DFT results

1. wurtzite GaN [P63mc, No. 186], Cd_Ga–Ge_Ga center, q = 0: DFT-r2SCAN (remark: such values missed their lab check, which had only other elements) Ga 2p initial-state CLS (binding-energy scale, perfect-crystal reference) of one atom at a distance of 2.8 Å from the defect centre 0.03 eV, initial-state Ga 2p core-level shift (CLS) in binding energy vs. pristine bulk, mean over 4 atoms 4.2 Å from the defect centre 0.22 eV, Ga 2p binding energy shift from the defect-free crystal in the initial-state approximation, for one atom 4.8 Å from the defect centre (lower value of 2 site types at this distance) -0.23 eV, initial-state Ga 2p core-level shift (CLS, binding-energy scale) from pristine bulk for one atom in the shell 4.8 Å from the defect center, higher in value of the shell's 2 site classes 0.17 eV